Computed values

Si(001)-(2×1) with spectator H adatoms and a single Ga atom in the closest equivalent top-layer site without a direct bond to the reaction site, reaction B2H6(g) → BH3* + BH3(g) (dissociative adsorption) at the two atoms of one dimer (bare Si and bare Si), Ga without H, 2.36 nm² supercell
functional: r2SCAN+rVV10
d(B-Si) of the new bond, product: 2.26 Å

In-Zn-O in the amorphous phase (In:Zn at. ratio 1:5), O atom (neighbours Zn at 1.93 Å (which has 4 O), In at 2.09 Å (5 O), In at 2.13 Å (4 O), Zn at 2.35 Å (5 O); 3.63 Å from the defect) at an O vacancy holding one H (charge 0; as H on metal; the missing O was bonded to 2 In and 1 Zn; nearest metals In at 2.3 Å, Zn at 2.5 Å, Zn at 2.6 Å, In at 2.7 Å and In at 2.8 Å)
functional: LAK on r2SCAN geometries
remark: a learned potential made the glass; the structure isn't a minimum in HSE06; this form is never the stable one in HSE06
s-orbital spin population in the atom's PAW sphere: 0.005 electrons
spin-up minus spin-down p occupancy of the atom's PAW sphere: 0.051 electrons

gaseous SeF2, name: selenium difluoride
functional: ωB97X-D3(BJ)
zero-point vibrational energy: 0.105 eV

amorphous SiO₂ with 4.1 OH/nm², reaction O-H* + Ru(PhEt)(Et-chd) → O-Ru(PhEt)(Et-chd·H)* (Ru(PhEt)(Et-chd) = (1-ethyl-1,4-cyclohexadiene)(ethylbenzene)ruthenium) at a full inhibitor layer of butylphosphonic acid (bound by BuPO3H2 + OH* → PC4H10O3* + H2O; 3.4 per nm²), less one molecule per cell,, lateral cell area 1.45 nm², under 10 Pa of gas
functional: transition-state theory on rev-vdW-DF2//r2SCAN+rVV10
remark: not checked against measurements; a spectator ligand has slipped on or left its metal; an unconfirmed saddle; one patch of a glass that a learned potential made; the slab has a lower form; with estimated vibrations
log10 of the first-order rate constant for reaction of the adsorbed species, in s⁻¹, at 250 °C: -5.5